First-principles data

O2Pt, 2D slab, two monolayers stacked with a 180° twist, oxygen above deeper-lying oxygen by vdW-DF-C09 (remark: doubtful) => E_vac − E_VBM 7.1 eV
WS2, sheet, two layers, turned 180°, S over W by PBE+D3(BJ) => E_vac − E_VBM 5.3 eV
Se2W, 2D slab, bilayer, 180° twist, Se on top of W by rev-vdW-DF2 => E_vac − E_VBM 5.2 eV
Se2Ti, 2D slab, parallel bilayer, Se-on-Se stacking by DFT (PBE) => E_vac − E_VBM 5.9 eV
GaInSSe, 2D slab, bilayer, 0° twist, S atop Se by r2SCAN+D3(BJ) (remark: doubtful) => E_vac − E_VBM 5.6 eV
GaSe, 2D slab, parallel bilayer, Se-on-Se stacking by PBEsol+D3(BJ) => E_vac − E_VBM 5.6 eV
CdCl2, 2D slab, bilayer, 180° twist, Cl on top of Cl by rev-vdW-DF2 => E_vac − E_VBM 8.1 eV
PtSe2, 2D slab, two monolayers stacked with a 180° twist, selenium above deeper-lying selenium by DFT-LDA (remark: doubtful) => E_vac − E_VBM 5.1 eV
SeTeW, 2D slab, bilayer, 180° twist, Te on top of W by rev-vdW-DF2 (remark: doubtful) => E_vac − E_VBM 5.5 eV
S2Sn, 2D slab, bilayer, 180° twist, S on top of Sn by DFT (r2SCAN) => E_vac − E_VBM 7.0 eV
InScSTe2, sheet, two layers, turned 180°, S over a deeper Te by HSEsol (remark: doubtful) => E_vac − E_VBM 5.4 eV
MoS2, 2D slab by optB88-vdW => E_vac − E_VBM 6.2 eV
SSeSn, 2D slab, bilayer, 180° twist, Se on top of Sn by PBEsol+D3(BJ)+SOC (remark: doubtful) => E_vac − E_VBM 6.2 eV
HfSe2, 2D slab, bilayer, 180° twist, Se on top of Hf by PBE+D3(BJ) (remark: doubtful) => E_vac − E_VBM 5.5 eV
InGaO2, sheet by optB88-vdW (remark: doubtful) => E_vac − E_VBM 7.7 eV
MoSe2, sheet by r2SCAN+rVV10 => E_vac − E_VBM 5.5 eV